DFT results

CaPdAu intermetallic (space group C2/m, no. 12), point defect Cd(Au), 1 in 12; PET-OMat-S (machine-learned potential); substitution energy: 0.51 eV
magnesium lutetium titanium oxide MgLu₂TiO₆ (space group P2₁/c, no. 14); SOGGA (remark: doubtful: it includes the strain energy of another functional's geometry); formation enthalpy: -3.29 eV/atom
Yb₅Au₃ intermetallic (space group I4/mcm, no. 140); r2SCAN (remark: doubtful); density of states within about 0.4 eV of the Fermi energy: 6.463 states/eV per atom
Ni₂Al₉ intermetallic (space group P2₁/c, no. 14), point defect Vac(Ni)×, 44-atom cell, Al-rich; HSE06 (remark: doubtful: it includes the strain energy of another functional's geometry); formation enthalpy: 0.62 eV
Ge₂SeTe (space group Pmc2₁, no. 26), nanosheet, 2 layers; r2SCAN+rVV10 (remark: doubtful: the cells may differ in a second way, such as a distortion that only some of them made, so their differences needn't come from the stated change); mean layer spacing: 6.046 Å
Al3BNP3 (space group Cm), (010) surface, 5.2 Å film; HSE06; ionization energy: 5.61 eV
SrGa₆ intermetallic (space group P4/mmm, no. 123), point defect Si(Ga) (3-fold site), 1 in 24; PET-OMat-S (machine-learned potential); substitution energy: 0.53 eV
InGa2AlO6 (space group C2/c), (001) surface, 5.2 Å film; HSE06; ionization energy: 8.05 eV